Simulation summary

compound & system & functional & remark & result \\
\hline
FE-phase ZrO2 (Pca21) with [Y] = 6.25% of cation sites, compensating [V_O] = 1.56% of O sites and the dopants filling consecutive cation c-planes one by one & at zero stress, Zr30Y2O63 supercell without domain walls, tensor axes: 1 long axis, 3 along P (P = 0 in fluorite) & r²SCAN & not checked against measurements & stress-form piezoelectric constant (e33) -0.65 C/m²; stress-form piezoelectric constant (e31) -0.93 C/m²; stress-form piezoelectric constant (e32) -1.73 C/m²; stress-form piezoelectric constant (e15) -0.12 C/m²; stress-form piezoelectric constant (e24) 0.99 C/m² \\
Ti-substituted Pca2₁ Hf0.5Zr0.5O2, 6.25% of cation sites & coherently strained (111) film, -2% biaxial, disorder represented by one Hf15Zr15Ti2O64 quasirandom cell, single ferroelectric domain, 1-axis long, 3-axis parallel to the fluorite-referenced polarization & r2SCAN+rVV10 & not checked against measurements & stress-form piezoelectric constant (e33) -1.98 C/m²; stress-form piezoelectric constant (e31) -1.50 C/m²; stress-form piezoelectric constant (e32) -1.92 C/m²; stress-form piezoelectric constant (e15) -0.24 C/m²; stress-form piezoelectric constant (e24) 0.78 C/m² \\
orthorhombic Pca2₁ ZrO2 & ε_biax = +2%, (111) film, monodomain, axes: 1 long, 3 along P (P = 0 in fluorite) & PBEsol & not checked against measurements & stress-form piezoelectric constant (e33) -1.53 C/m²; stress-form piezoelectric constant (e31) -2.42 C/m²; stress-form piezoelectric constant (e32) -2.03 C/m²; stress-form piezoelectric constant (e15) -0.41 C/m²; stress-form piezoelectric constant (e24) 0.82 C/m² \\
polar orthorhombic (Pca21) ZrO2 with Er on 6.25% of the cation sites and compensating vacancies on 1.56% of the O sites & coherently strained (001) film, -2% biaxial, disorder represented by one Zr30Er2O63 quasirandom cell, single ferroelectric domain, 1-axis long, 3-axis parallel to the fluorite-referenced polarization & LDA & not checked against measurements; functionals disagree widely & stress-form piezoelectric constant (e33) -1.08 C/m² \\
Zr-doped wurtzite Al0.75Sc0.25N with Zr on 6.25% of cation sites and charge-compensating vacancies on 2.08% of cation sites & (0001) film, +2% biaxial strain, one Al32Sc12Zr3N48 SQS, single-domain & r²SCAN & not checked against measurements; functionals disagree widely & stress-form piezoelectric constant (e33) 3.16 C/m² \\
polar orthorhombic (Pca21) ZrO2 with Ge on 6.25% of the cation sites & (111) film at 0% biaxial strain, one quasi-random Zr30Ge2O64 cell, single domain, axis 1 the long one and 3 along the polarization as counted from fluorite & PBEsol & not checked against measurements & stress-form piezoelectric constant (e33) -1.87 C/m²; stress-form piezoelectric constant (e31) -2.22 C/m²; stress-form piezoelectric constant (e32) -2.10 C/m²; stress-form piezoelectric constant (e15) -0.40 C/m²; stress-form piezoelectric constant (e24) 0.95 C/m² \\
wurtzite GaN with In on 33.3% of the cation sites & (0001) film at +3% biaxial strain, one quasi-random Ga32In16N48 cell, single domain & LDA & not checked against measurements & stress-form piezoelectric constant (e33) 1.41 C/m²; stress-form piezoelectric constant (e31) -0.26 C/m²; stress-form piezoelectric constant (e15) -0.22 C/m²; clamped-film piezoelectric coefficient e31,f -0.72 C/m² \\
Al0.75Sc0.25N in the wurtzite structure with 4.17% C and 4.17% O anion substitution & fully relaxed, single Al36Sc12C2N44O2 SQS, single domain & r²SCAN & not checked against measurements & stress-form piezoelectric constant (e33) 2.42 C/m²; stress-form piezoelectric constant (e31) -0.79 C/m²; stress-form piezoelectric constant (e15) -0.24 C/m²; clamped-film piezoelectric coefficient e31,f -2.04 C/m² \\
wurtzite AlN with Zn on 12.5% of the cation sites and compensating vacancies on 4.17% of the N sites & stress-free, one quasi-random Al42Zn6N46 cell, single domain & LDA & not checked against measurements & stress-form piezoelectric constant (e33) 1.57 C/m²; stress-form piezoelectric constant (e31) -0.60 C/m²; stress-form piezoelectric constant (e15) -0.36 C/m²; clamped-film piezoelectric coefficient e31,f -1.11 C/m² \\
polar orthorhombic (Pca21) ZrO2 with In on 12.5% of the cation sites and Nb on 12.5% of the cation sites & mechanically free, single Zr24In4Nb4O64 SQS, monodomain, long axis as 1, polarization as 3, sign of P taken from the fluorite reference & LDA & not checked against measurements & stress-form piezoelectric constant (e33) -1.94 C/m²; stress-form piezoelectric constant (e31) -1.99 C/m²; stress-form piezoelectric constant (e32) -1.82 C/m²; stress-form piezoelectric constant (e15) -0.28 C/m²; stress-form piezoelectric constant (e24) 0.78 C/m² \\
wurtzite AlN with Zn on 12.5% of the cation sites and Mo on 4.17% of the cation sites & stress-free, one quasi-random Al40Zn6Mo2N48 cell, single domain & LDA & not checked against measurements; the gap is narrow, which makes responses unsure & stress-form piezoelectric constant (e33) 1.78 C/m²; stress-form piezoelectric constant (e31) -0.65 C/m²; stress-form piezoelectric constant (e15) -0.32 C/m²; clamped-film piezoelectric coefficient e31,f -1.31 C/m² \\
wurtzite ZnO doped with 66.7% Mg on the cation sites & (0001) film, -1% biaxial strain, one Mg32Zn16O48 SQS, single-domain & r2SCAN+rVV10 & not checked against measurements & stress-form piezoelectric constant (e33) 1.45 C/m²; stress-form piezoelectric constant (e31) -0.70 C/m²; stress-form piezoelectric constant (e15) -0.49 C/m²; clamped-film piezoelectric coefficient e31,f -1.49 C/m² \\
polar orthorhombic (Pca21) HfO2 with Gd on 6.25% of the cation sites and compensating vacancies on 1.56% of the O sites & (111) film at -1% biaxial strain, one quasi-random Hf30Gd2O63 cell, single domain, axis 1 the long one and 3 along the polarization as counted from fluorite & r2SCAN+rVV10 & not checked against measurements & stress-form piezoelectric constant (e33) -1.50 C/m²; stress-form piezoelectric constant (e31) -1.17 C/m²; stress-form piezoelectric constant (e32) -1.43 C/m²; stress-form piezoelectric constant (e15) -0.15 C/m²; stress-form piezoelectric constant (e24) 0.64 C/m² \\
polar orthorhombic (Pca21) HfO2 with Sr on 6.25% of the cation sites and compensating vacancies on 3.12% of the O sites & (111) film at 0% biaxial strain, one quasi-random Hf30Sr2O62 cell, single domain, axis 1 the long one and 3 along the polarization as counted from fluorite & PBEsol & not checked against measurements & stress-form piezoelectric constant (e33) -1.29 C/m²; stress-form piezoelectric constant (e31) -1.29 C/m²; stress-form piezoelectric constant (e32) -1.56 C/m²; stress-form piezoelectric constant (e15) -0.27 C/m²; stress-form piezoelectric constant (e24) 0.50 C/m² \\
wurtzite Al0.75Sc0.25N doped with 25% Ga on the cation sites & fully relaxed, single Al24Sc12Ga12N48 SQS, single domain & HSE06 & not checked against measurements & stress-form piezoelectric constant (e33) 1.91 C/m²; stress-form piezoelectric constant (e31) -0.64 C/m²; stress-form piezoelectric constant (e15) -0.27 C/m²; clamped-film piezoelectric coefficient e31,f -1.54 C/m² \\
polar orthorhombic (Pca21) Hf0.5Zr0.5O2 with Ca on 6.25% of the cation sites and compensating vacancies on 3.12% of the O sites & coherently strained (111) film, 0% biaxial, disorder represented by one Hf15Zr15Ca2O62 quasirandom cell, single ferroelectric domain, 1-axis long, 3-axis parallel to the fluorite-referenced polarization & r2SCAN+rVV10 & not checked against measurements & stress-form piezoelectric constant (e33) -1.16 C/m²; stress-form piezoelectric constant (e31) -0.87 C/m²; stress-form piezoelectric constant (e32) -1.54 C/m²; stress-form piezoelectric constant (e15) -0.13 C/m²; stress-form piezoelectric constant (e24) 0.61 C/m² \\